Calculated properties

r²SCAN+rVV10 gives the reaction [C2H5S]* + Ru(tmm)(CO)3 → [C2H5S]Ru(tmm)(CO)2* + CO (Ru(tmm)(CO)3 = tricarbonyl(trimethylenemethane)ruthenium) at a full inhibitor layer of ethanethiol (bound by EtSH → C2H5S* + ½ H2; 5.0 per nm²) on clean TiN (100) facet (supercell area of 1.78 nm²) (remark: an unconfirmed saddle; other bonds change too) a length of the reacting Ru–S bond in the transition-state structure of 3.07 Å and a length of the reacting Ru–C bond in the transition-state structure of 2.52 Å.
r²SCAN+rVV10 gives the reaction [C4H9S]* + Ru(tmm)(CO)3 → [C4H9S]Ru(tmm)(CO)2* + CO (Ru(tmm)(CO)3 = tricarbonyl(trimethylenemethane)ruthenium) at a full inhibitor layer of butanethiol (bound by BuSH + OH* → C4H9S* + H2O; 3.3 per nm²) on amorphous HfO₂ with 6.7 OH/nm² (supercell area of 1.19 nm²) (remark: an unconfirmed saddle; one patch of a glass that a learned potential made) a length of the reacting Ru–S bond in the transition-state structure of 3.05 Å and a length of the reacting Ru–C bond in the transition-state structure of 2.59 Å.